First-principles data

1. Mo(C6H6)2* on Si-terminated tetragonal MoSi2(112) with H* preadsorbed at 4.8 nm⁻², A = 1.65 nm²: RPBE//rev-vdW-DF2 (remark: the same calculation in rev-vdW-DF2 missed its lab check on clean surfaces) adsorption energy, with more negative values meaning stronger binding -0.08 eV, ΔE_ads relative to the clean surface (positive = weaker adsorption) -0.26 eV
2. Hf/N-terminated HfN(100) with adsorbed cyclo-C(CH2)CHCHCHCH: rev-vdW-DF2 (remark: this method missed its lab check) adsorption energy, with more negative values meaning stronger binding -3.27 eV, formation energy (reference species: CH4(g), H2(g)) 4.57 eV